| compound | symmetry | case | theory | remark | result |
|---|---|---|---|---|---|
| NbCuTe$_2$ | P2$_1$/m | - | r2SCAN | - | lattice constant a 6.784 Å; lattice constant b 3.855 Å; lattice constant c 7.313 Å; density 7.534 g/cm³; mean distance to the nearest neighbour 2.626 Å; β of the conventional cell 108.4 ° |
| zinc diselenide (ZnSe$_2$) | Fm$\bar{3}$m | - | PBEsol | - | volume 20.7 Å³/atom |
| Sr$_6$Hg$_4$Sn$_3$Ge | C2 | - | PET-MAD-S 1.6 (machine-learned potential) | - | shear modulus (Hill average) 20.83 GPa; Young's modulus (Hill average) 52.26 GPa; highest zone-centre vibration of the computed cell 154.1 cm⁻¹; energy of mixing from Sr3Hg2Sn2 and Sr3Hg2Ge2 in the Immm structure 4.961 meV/atom; Poisson's ratio (Hill average) 0.255; longitudinal speed of sound in a polycrystal 3.113 km/s |
| half-Heusler lithium magnesium nitride (1 1 0) surface | - | film 3.5 angstroms in thickness | r2SCAN | - | surface energy 1.24 J/m2 |
| Rb$_2$LiCrBr$_6$ (10$\bar{1}$0) surface | P$\bar{3}$m1 | film 6.3 angstroms in thickness | r2SCAN | - | ionization potential 6.02 eV |
| CoPtCu2 | P4mm | (110) surface, 5.6 Å film | HSE06 | - | density of states within about 0.2 eV of the Fermi level 0.319 states/eV per atom; spin polarisation near the Fermi level -18.79 %; largest spin moment on one atom 2.332 μB |
| TiPtCu$_4$ | F$\bar{4}$3m | - | LDA | - | density of states within about 0.4 eV of the Fermi level 0.499 states/eV per atom |
| TaRhNi$_2$ | Amm2 | neutral interstitial carbon, pure-element reservoirs, 32-atom supercell | AM05 | doubtful: it includes the strain energy of another functional's geometry | formation energy 1.44 eV |